{"compound": "Zr2Fe3Ir", "space_group": "R-3m", "method": "r2SCAN meta-GGA", "volume-normalized absorption cross section of a small nanosphere in water (400–700 nm) [μm²/μm³]": 12, "volume-normalized absorption cross section of a small nanosphere in water (700–1350 nm) [μm²/μm³]": 3.6}
{"compound": "CaCl5RbTl2", "space_group": "Immm", "method": "r2SCAN meta-GGA", "electronic band gap at the r2SCAN level without SOC [eV]": 4.41}
{"compound": "Al3C4U2", "space_group": "P63/mmc", "method": "r2SCAN meta-GGA", "number of 6d electrons per uranium atom in filled states": 2.6, "number of 5f electrons per uranium atom in filled states": 2.7, "centre of gravity of the occupied U 5f states with respect to the Fermi energy [eV]": -0.82, "number of 3p electrons per aluminum atom in filled states": 1.5, "number of 2p electrons per carbon atom in filled states": 3.4, "centre of gravity of the occupied C 2p states with respect to the Fermi energy [eV]": -3.22}
{"compound": "C14H4N4F6", "space_group": "P-1", "method": "HSE06 hybrid DFT", "calculated minimum vertical gap between the valence and conduction bands [eV]": 3.40, "bandgap calculated with spin–orbit coupling (SOC) [eV]": 3.38}
{"compound": "CdCePd6", "space_group": "P4/mmm", "method": "r2SCAN meta-GGA", "average interband dielectric loss factor ε″ over the 800–2500 nm band": 31}
{"compound": "Au7Ca2Zn", "space_group": "P-4m2", "method": "r2SCAN meta-GGA", "avg. Bader charge (Ca) [e]": 1.48, "avg. Bader charge (Au) [e]": -0.50, "avg. Bader charge (Zn) [e]": 0.56}
{"compound": "GaLaSn2", "space_group": "P4/mmm", "method": "r2SCAN meta-GGA", "perceptual lightness L*": 87, "a*": 2, "CIELAB b*": 3, "C*": 4}
{"compound": "ordered Rb0.5Na0.5CaCl3", "space_group": "R3", "method": "r²SCAN+rVV10", "number of 4p electrons per rubidium atom in filled states": 6.0, "Rb 4p-band center vs. VBM (occupied states) [eV]": -8.20, "number of 3p electrons per chlorine atom in filled states": 5.8, "Cl 3p-band center vs. VBM (occupied states) [eV]": -0.92}
{"compound": "ErNi2Si2", "space_group": "I4/mmm", "method": "r2SCAN meta-GGA", "number of 5d electrons per erbium atom in filled states": 2.3, "centre of gravity of the occupied Er 5d states with respect to the Fermi energy [eV]": -3.05, "number of 3d electrons per nickel atom in filled states": 8.9, "centre of gravity of the occupied Ni 3d states with respect to the Fermi energy [eV]": -2.40, "number of 3p electrons per silicon atom in filled states": 3.1, "centre of gravity of the occupied Si 3p states with respect to the Fermi energy [eV]": -3.77}
{"compound": "blue gold (AuIn2)", "method": "r2SCAN meta-GGA", "real dielectric function ε_1(633 nm)": -2.6, "optical dielectric constant (imaginary part, 633 nm)": 34}
{"compound": "Bi2MgO6Pb", "space_group": "R3", "method": "r2SCAN meta-GGA", "electron DOS effective mass [m_0]": 4.4, "N_c at room temperature [per cm³]": 2.3e+20, "energy of the next conduction band above the lowest one [eV]": 2.08, "hole effective mass m_h* [m_0]": 3.6, "density of states effective mass of holes [m_0]": 7.9, "VB effective density of states at room temperature [per cm³]": 5.6e+20}
{"compound": "As5HSr8", "space_group": "I-4", "method": "HSE06 hybrid DFT", "calculated minimum vertical gap between the valence and conduction bands [eV]": 2.22, "bandgap calculated with spin–orbit coupling (SOC) [eV]": 1.93}
{"compound": "Br6MnNaNp", "space_group": "P-31c", "method": "r²SCAN+U", "absolute value of the spin moment μ_S at the Mn site (SOC included) [μB]": 4.57, "absolute value of the spin moment μ_S at the Np site (SOC included) [μB]": 3.64}
{"compound": "Co3Ta2Zn2", "space_group": "R-3m", "method": "r2SCAN meta-GGA", "avg. Bader charge (Ta) [e]": 1.17, "avg. Bader charge (Co) [e]": -0.78, "avg. Bader charge (Zn) [e]": -0.01}
{"compound": "Al3Ga8", "space_group": "C2/m", "method": "r2SCAN meta-GGA", "volume-normalized absorption cross section of a small nanosphere in water (400–700 nm) [μm²/μm³]": 1.4, "volume-normalized absorption cross section of a small nanosphere in water (700–1350 nm) [μm²/μm³]": 0.44}
{"compound": "Bi2ClCrSe4", "space_group": "C2/m", "method": "r²SCAN+rVV10", "mean combined spin moment of each Cr atom and the polarization it induces [μB]": 3}
{"compound": "La2Sc2Si2N", "space_group": "I4/mmm", "method": "r2SCAN meta-GGA", "slope of ln(magnetic moment) vs. ln(volume)": 1.02, "K [GPa]": 82.7}
{"compound": "ScY2", "space_group": "C2/m", "method": "r2SCAN meta-GGA", "G [GPa]": 29.4, "Young's modulus E [GPa]": 72.5, "lateral contraction ratio ν": 0.23, "calculated density [g cm⁻³]": 4.04, "K [GPa]": 45.1, "universal anisotropy index (5G_V/G_R + K_V/K_R − 6)": 0.12}
{"compound": "I6InLaNa2", "space_group": "R3", "method": "r²SCAN+rVV10", "Na–I nearest-neighbor distance [Å]": 3.15, "La–I nearest-neighbor distance [Å]": 3.17, "In–I nearest-neighbor distance [Å]": 3.36}
{"compound": "Pt6SbV", "space_group": "P4/mmm", "method": "r2SCAN meta-GGA", "net spin moment [Bohr magnetons per atom]": 0.26}
{"compound": "AsCGeSc4", "space_group": "I4mm", "method": "r2SCAN meta-GGA", "ω_p [eV]": 2.44, "rms band velocity at the Fermi level [×10⁵ m/s]": 2.59, "ρ_0λ product [×10⁻¹⁶ Ω m²]": 23.3, "minimum plasma energy ħω_p [eV]": 2.42, "ω_p,max [eV]": 2.48, "product of bulk resistivity and mean free path (ρ_0λ) along the optimal axis [×10⁻¹⁶ Ω m²]": 21.9}
{"compound": "Au2BaSr2", "space_group": "P4/mbm", "method": "r2SCAN meta-GGA", "(ρλ)_max (worst transport axis) [×10⁻¹⁶ Ω m²]": 39.7}
{"compound": "ordered In0.5Ga0.5", "space_group": "Pmmn", "method": "r2SCAN meta-GGA", "number of 5s electrons per indium atom in filled states": 1.3, "centre of gravity of the occupied In 5s states with respect to the Fermi energy [eV]": -4.40, "number of 5p electrons per indium atom in filled states": 1.6, "centre of gravity of the occupied In 5p states with respect to the Fermi energy [eV]": -3.83, "number of 4s electrons per gallium atom in filled states": 1.3, "centre of gravity of the occupied Ga 4s states with respect to the Fermi energy [eV]": -5.23}
{"compound": "Ho7I12Pt", "space_group": "R-3", "method": "r²SCAN+rVV10", "number of 5d electrons per holmium atom in filled states": 2.1, "number of 5d electrons per platinum atom in filled states": 8.6, "Pt 5d-band center vs. VBM (occupied states) [eV]": -4.33, "number of 5p electrons per iodine atom in filled states": 5.3, "I 5p-band center vs. VBM (occupied states) [eV]": -4.60}